{"formula": "NaAg2CrCl6", "sg": "#14", "xc": "r²SCAN+U", "on-site magnetic moment m_Cr [μ_B]": 2.75}